Within HSE, tetragonal SrCaMo2O8 (101) [#119] (outermost layer O, subsurface Mo, O and 2 O, from the bulk band edges) is found to have an ionization potential of 10.32 eV.
A neutral Zr monovacancy (VZr) in orthorhombic ZrCuSn [#62] (Zr-rich) was studied in r²SCAN, where its energy of formation with atoms fixed at their unrelaxed positions equals 2.50 eV and its variation of the total magnetic moment equals 0.0 μ_B.
Within PBE0, the La-Ti pair (LaHf–TiHf) in monoclinic hafnium zirconate (HfZrO4) [#7] (an ordered alloy) is found to have a (0/-1) acceptor level above the valence band of 1.19 eV, a (-1/-2) double acceptor level above the valence band of 4.40 eV and a (-2/-3) triple acceptor level above the valence band of 5.62 eV.
Within HSE, a Nb dopant on a Ti site (NbTi) in orthorhombic BT4 (BaTi4O9) [#59] (site 4e at 0.25 0.54 0.69) is found to have a zero-phonon transition energy for hole capture by the q = 0 defect of 4.01 eV, a lattice relaxation energy for hole capture by the 0 charge state of 0.85 eV, a mean phonon energy of the q → q + 1 hole-capture transition with q = 0 of 95 meV, a lower-bound Huang-Rhys factor for capture of a hole by the defect with charge 0 of 9.0, a classical energy barrier for hole capture by multiphonon emission at charge 0 of 2.91 eV and a luminescence band maximum for radiative capture of a hole by the defect with charge 0 of 3.15 eV.
Cl on O's site in SrHfO3 [Pnma] (site 4c at 0.48 0.25 0.57, in the growth that favours it most) was studied in r2SCAN with HSE06 band edges, where its defect formation energy with EF halfway between the VBM and CBM equals 0.70 eV.
Within r²SCAN, the (10-10) surface of Be [P63/mmc] (ending in Be over Be) is found to have a vertical relaxation of surface beryllium (negative towards the centre of the slab) of -0.16 angstrom.
Within r2SCAN with HSE06 band edges, Rh on C's site in 4H-SiC [P63mc] (site 2a at 0 0 0.19, in the growth that favours it most) is found to have a charge-state +1 formation energy (EF at the VB maximum) of 3.15 eV, a charge-state 0 formation energy (EF at the VB maximum) of 5.68 eV and a charge-state -1 formation energy (EF at the VB maximum) of 8.41 eV.
The (0001) surface of NiGaV3Se8 [R3m] (ending in Ga over Se) was studied in r²SCAN, where its workfunction equals 5.48 eV.